Calculated properties

With HSE06 on r²SCAN+rVV10 geometries, we obtain for Hf<sub>0.5</sub>Zr<sub>0.5</sub>O<sub>2</sub> with the monoclinic P21/c structure, Tb acceptors on 6.25% of the cation sublattice, O-site vacancies (1.56%) providing charge compensation (stress-free, one quasi-random Hf15Zr15Tb2O63 cell) (remark: not checked against measurements; 4f levels left out) a calculated band gap (counting any defect levels) of 5.29 eV.
With r²SCAN ΔSCF on r²SCAN+rVV10 geometries, we obtain for a C atom (bonded to O and Co; one of 2 alike) of intact adsorbed dicobalt hexacarbonyl tert-butylacetylene on bare cubic TaN(100), distorted (coverage 0.65 per nm²) (remark: its lab check passed, but had no case like this; the thin slab distorts; the surface is metastable, as it has a lower form; a lower magnetic state wasn't used; partly dissociated, with a bond stretched by over 18%; the slab is probably too thin, so it may be 0.4 eV off) a core-level C 1s binding energy (from the Fermi level, calibrated to one measured line) of 286.21 eV.
With PBEsol, we obtain for (Mg, Sn)-codoped AlN in the rocksalt structure (25% and 25% of cation sites, respectively) (stress-free, one quasi-random Al24Mg12Sn12N48 cell) (remark: the same calculation in r2SCAN+rVV10 missed its lab check) an energy relative to the wurtzite phase of 185.0 meV per formula unit.
With ωB97M-V/SMD//B3LYP-D4, we obtain for Ge-O bond breaking by acid hydrolysis (H<sub>3</sub>O⁺, aqueous) in the Ge(OGeH<sub>3</sub>)<sub>2</sub>(OH)-OGeH<sub>3</sub> cluster model of GeO<sub>2</sub> (3 further explicit waters, etchant at 1 mol/L, associative path) (remark: this method missed its lab check; probably too high, as the hydronium must stay beside the bond) a Gibbs energy of the third transition state relative to the separated reactants (Ge-O breaks, 25 °C) of 45.0 kJ/mol and a Gibbs energy of the product complex relative to the separated reactants (25 °C) of 26.0 kJ/mol.
Calculations on an extra La atom in amorphous SiOₓ with x = 1.75 (charge +1, mean over cells) with PBEsol on r²SCAN geometries (remark: not checked against measurements; the glass is a bond-switching model; a lower path may be missing) yield a barrier to migrate 10 Å from its lowest site of 2.71 eV.
Calculations on the ligand transfer F* + Zn(CH3)2 → CH3* + ZnF(CH3), which hands CH3 to a top In atom (originally bonded to 6 F) on InF<sub>3</sub>(01-12) facet (1.17 nm² cell) with ωB97M-V//r²SCAN+rVV10 (remark: not checked against measurements) yield an adsorption energy before reaction (negative if bound) of -0.36 eV, a reaction energy (from the separated reactants to the adsorbed products, before desorption) of -1.31 eV and a reaction energy (from the separated reactants to the separated products, in the surface's lowest form found) of 0.49 eV.
Calculations on Ga on Mg's site next to interstitial H in MgO [Fm-3m] (charge -1, spin 1/2, about C3v symmetry, nucleus: O with 6 Mg at 2.03 to 2.19 Å and 1 H at 2.09 Å, 3.7 Å from the atom with the most spin) with HSE06 (remark: this charge is never the stable one) yield an isotropic ¹⁷O hyperfine coupling a of -22.3 MHz, an axial ¹⁷O hyperfine coupling b (A∥ = a + 2b) of -3.86 MHz, a quadrupole coupling eQVzz/h of ¹⁷O of 1.02 MHz, a field-gradient asymmetry η of 0.00, a net spin on the atom (in its Voronoi cell) of 0.023 electrons and a net s spin on the atom (in its PAW sphere) of 0.003 electrons.
With r²SCAN+rVV10 on rev-vdW-DF2 geometries, we obtain for an ordered monolayer of the thiol C8H18S (R-SH → RS* + ½ H2, R = octyl) on bare (111)-oriented aluminum surface (4.84 molecules per nm², 1 per cell) (remark: not checked against measurements; a thicker slab binds a little more weakly) a reaction energy per molecule (from the uncoated surface and the gas, negative if favourable) of -1.67 eV.